Computed values

1. melt-quenched amorphous InGaZnO<sub>4</sub> (quench rate 3 K/ps), Ga atom (bonded to 4 O; 3.06 Å from the defect) at interstitial H (charge -1; as a hydroxyl; nearest metals Zn at 2.5 Å, Ga at 2.7 Å, Ga at 2.8 Å, Zn at 2.8 Å and In at 2.9 Å): r2SCAN meta-GGA (remark: such values missed their lab check; a learned potential made the glass; metals trap two of the electrons, and in HSE06 such forms are almost never as stable as charge +1; the sign means little, as η is near 1) quadrupole interaction constant C_Q of the ⁷¹Ga nucleus -15.0 MHz, quadrupole asymmetry parameter η 0.96